DFT results

optB88-vdW//rev-vdW-DF2 predicts that the reaction CH2OH* → CHOH* + H* on Al/Co-terminated CoAl(110) (remark: the same calculation in rev-vdW-DF2 missed its lab check) has an Ea from the adsorbed reactant of 0.20 eV.
RPBE//rev-vdW-DF2 gives the reaction NH3* → NH2* + H* on Cu(111) an Ea from the adsorbed reactant of 1.77 eV and a saddle-point energy with respect to the gaseous reactant of 1.56 eV.
rev-vdW-DF2 predicts that the reaction Ru(C6H6)(chd)* → Ru(chd)* + C6H6* on Ru(0001) precovered with 10.1 H per nm² (1.59 nm² cell, chd: 1,3-cyclohexadiene) (remark: this method missed its lab check on clean surfaces' barriers; the search may have missed a lower arrangement of the layer; the path may rise further; only an estimate, as no saddle converged) has an Ea from the adsorbed reactant of 0.78 eV.
r2SCAN+rVV10//rev-vdW-DF2 predicts that hydrogen transfer from adsorbed CH2CCH2 to the N-terminated ε-TaN(10-11) surface to form adsorbed CH2CCH (remark: the same calculation in rev-vdW-DF2 missed its lab check) has an Ea from the adsorbed reactant of 0.47 eV and a saddle-point energy with respect to the gaseous reactant of -3.37 eV.
r2SCAN+rVV10//rev-vdW-DF2 predicts that SiH3N(CH3)2* → SiH2N(CH3)2* + H* on W(110) (remark: the same calculation in rev-vdW-DF2 missed its lab check; it probably has a faster way to split) has an Ea from the adsorbed reactant of 0.08 eV and a saddle-point energy with respect to the gaseous reactant of -3.69 eV.
RPBE//rev-vdW-DF2 gives the reaction CHCHCHC(C)C* → CHCHCH* + CCC* on Ni/Si-terminated NiSi(111) an Ea from the adsorbed reactant of 0.91 eV.
rev-vdW-DF2 gives HCOO* → HCO* + O* on Rh(211) (remark: this method missed its lab check) an Ea from the adsorbed reactant of 1.43 eV.
optB88-vdW//rev-vdW-DF2 gives the reaction Rh(Me-amd)* → Rh* + Me-amd* on Si-terminated MnP-type RhSi(011) (axes b < a < c) (Me-amd: N,N'-dimethylacetamidinate) (remark: the same calculation in rev-vdW-DF2 missed its lab check) an Ea from the adsorbed reactant of 0.71 eV.
optB88-vdW//rev-vdW-DF2 predicts that the bond-breaking step that turns adsorbed Al(CH3)3Cl into adsorbed Al(CH3)3 plus chlorine adatom on Al/Ir-terminated IrAl(110) (remark: the same calculation in rev-vdW-DF2 missed its lab check; further bonds break past the saddle) has an Ea from the adsorbed reactant of 0.17 eV.
RPBE//rev-vdW-DF2 gives the reaction cyclo[CCCHCHCHCH]* → CCHCHCHCHC* on Si-terminated TiSi(210) (axes b < c < a) an Ea from the adsorbed reactant of 1.28 eV.
RPBE//rev-vdW-DF2 gives CH2CH* → CH2C* + H* on Ni(111) an Ea from the adsorbed reactant of 0.34 eV.
optB88-vdW//rev-vdW-DF2 gives CH3C* → CH2C* + H* on Mo(110) (remark: the same calculation in rev-vdW-DF2 missed its lab check) an Ea from the adsorbed reactant of 0.60 eV.